Simulation summary

compound  space group  method  result
AgPd<sub>2</sub>O<sub>3</sub> (silver palladium oxide)  P-3m1, #164  r2SCAN+SOC  spin-splitting energy ΔE (VB) 0.00 meV; spin-splitting parameter α of the valence band 0.00 eV Å; spin splitting of the conduction band 0.00 meV; SOC-induced spin-splitting parameter α (conduction band) 0.00 eV Å
CdCaAsH  R-3m, #166  r2SCAN+SOC  spin-splitting energy ΔE (VB) 0.00 meV; spin-splitting parameter α of the valence band 0.00 eV Å; spin splitting of the conduction band 0.00 meV; SOC-induced spin-splitting parameter α (conduction band) 0.00 eV Å
PbPtTiO<sub>6</sub> (lead platinum titanium oxide)  P-31c, #163  r2SCAN+SOC  spin-splitting energy ΔE (VB) 0.00 meV; spin-splitting parameter α of the valence band 0.00 eV Å; spin splitting of the conduction band 0.00 meV; SOC-induced spin-splitting parameter α (conduction band) 0.00 eV Å
ZrTiS6  Pm  r2SCAN+SOC  spin-splitting energy ΔE (VB) 0.00 meV; spin splitting of the conduction band 0.00 meV
BaIrH<sub>5</sub> (barium iridium hydride)  Pna2<sub>1</sub>, #33  r2SCAN+SOC  spin-splitting energy ΔE (VB) 10 meV; spin-splitting parameter α of the valence band 0.05 eV Å; spin splitting of the conduction band 0.00 meV
(NH4)2SrFe(CN)6·2H2O  #15  r2SCAN+SOC  spin-splitting energy ΔE (VB) 0.00 meV; spin-splitting parameter α of the valence band 0.00 eV Å; spin splitting of the conduction band 0.00 meV; SOC-induced spin-splitting parameter α (conduction band) 0.00 eV Å
Ca<sub>2</sub>SnO<sub>4</sub> (calcium tin oxide)  Imma, #74  r2SCAN+SOC  spin-splitting energy ΔE (VB) 0.00 meV; spin-splitting parameter α of the valence band 0.00 eV Å; spin splitting of the conduction band 0.00 meV; SOC-induced spin-splitting parameter α (conduction band) 0.00 eV Å
Fr<sub>2</sub>PdAs<sub>2</sub> (francium palladium arsenide)  Cmcm, #63  r2SCAN+SOC  spin-splitting energy ΔE (VB) 0.00 meV; spin-splitting parameter α of the valence band 0.00 eV Å; spin splitting of the conduction band 0.00 meV; SOC-induced spin-splitting parameter α (conduction band) 0.00 eV Å